First-principles data

vapor-phase ligand metathesis of SiCl4 with SiH4 giving SiHCl3 and SiH3Cl by ωB97X-D3(BJ) -> entropy of activation at 298 K and 1 bar (singlet pathway, from separated reactants) -125.9 J/(mol K), ZPE contribution to ΔH‡ relative to the separated reactants on the singlet surface 7.3 kJ mol⁻¹
gas-phase protolysis Ni(CH2CHCH2)Cp + HCl → NiCpCl + CH3CHCH2 by ωB97X-D3(BJ) -> entropy change from separated reactants to the triplet-path TS at 298 K and 1 bar -99.7 J/(mol K), zero-point energy contribution to the activation enthalpy relative to the separated reactants on the triplet pathway -1.5 kJ mol⁻¹
vapor-phase ligand metathesis of ReF6 with Si2H6 giving ReHF5 and SiH3SiH2F by ωB97X-D3(BJ) -> activation entropy at 298 K and 1 bar relative to the separated reactants on the doublet surface -159.5 J/(mol K), ΔZPE‡ (doublet, relative to separated reactants) 11.0 kJ mol⁻¹
reaction InF3(g) + Si2H6(g) → In(SiH3)F2(g) + SiH3F(g) by ωB97X-D3(BJ) -> entropy of activation at 298 K and 1 bar (singlet pathway, from separated reactants) -163.2 J/(mol K), ZPE contribution to ΔH‡ relative to the separated reactants on the singlet surface 6.5 kJ mol⁻¹